{"compound": "ordered KBr0.5I0.5", "space_group": "P4/mmm", "method": "PET-OMat-S (machine-learned potential)", "formation energy per atom [eV atom⁻¹]": -1.7}
{"compound": "SrYGa8", "space_group": "C2/m", "method": "r2SCAN meta-GGA", "remark": "doubtful: it includes the strain energy of another functional's geometry", "formation energy per atom [eV atom⁻¹]": -0.4}
{"compound": "NaHg2GaS4", "space_group": "Ama2", "method": "BEEF-vdW", "remark": "doubtful: it includes the strain energy of another functional's geometry", "formation energy per atom [eV atom⁻¹]": -0.5}
{"compound": "K3GaP2", "space_group": "C2/c", "method": "HSE06 hybrid DFT", "formation energy per atom [eV atom⁻¹]": -0.4}
{"compound": "TaRu4", "space_group": "I4/m", "method": "GGA-PBEsol", "formation energy per atom [eV atom⁻¹]": -0.1}
{"compound": "K7CuO4", "space_group": "Imm2", "method": "GGA-PBEsol", "formation energy per atom [eV atom⁻¹]": -0.9}
{"compound": "ordered SrLaSb0.75As0.25", "space_group": "Amm2", "method": "r2SCAN meta-GGA", "formation energy per atom [eV atom⁻¹]": -1.1}
{"compound": "Au5Zn4Pb", "space_group": "P4/mmm", "method": "HSE06 hybrid DFT", "remark": "doubtful: it includes the strain energy of another functional's geometry", "formation energy per atom [eV atom⁻¹]": -0.2}
{"compound": "GeSb2S4", "space_group": "R3m", "method": "PET-MAD-S 1.6 (machine-learned potential)", "remark": "doubtful: it includes the strain energy of another functional's geometry", "formation energy per atom [eV atom⁻¹]": -0.2}
{"compound": "PVO4", "space_group": "Cmcm", "method": "r2SCAN meta-GGA", "formation energy per atom [eV atom⁻¹]": -2.0}
{"compound": "MnIr4CuCd2", "space_group": "P4/mmm", "method": "PET-OMat-S (machine-learned potential)", "formation energy per atom [eV atom⁻¹]": 0.2}
{"compound": "InSc3N3Sb", "space_group": "P3m1", "method": "HSE06 hybrid DFT", "remark": "doubtful: it includes the strain energy of another functional's geometry", "formation energy per atom [eV atom⁻¹]": -1.2}
{"compound": "Sn3ZnSe4", "space_group": "R-3m", "method": "r²SCAN+SOC", "remark": "doubtful: it includes the strain energy of another functional's geometry", "formation energy per atom [eV atom⁻¹]": -0.4}
{"compound": "Fr2PdH4", "space_group": "I4/mmm", "method": "HSE06 hybrid DFT", "formation energy per atom [eV atom⁻¹]": -0.3}
{"compound": "SrNiAl2", "space_group": "Cmcm", "method": "MACE-MPA-0 (machine-learned potential)", "formation energy per atom [eV atom⁻¹]": -0.4}
{"compound": "Sc5GaAs6", "space_group": "P4/mmm", "method": "rev-vdW-DF2", "remark": "doubtful: it includes the strain energy of another functional's geometry", "formation energy per atom [eV atom⁻¹]": -1.2}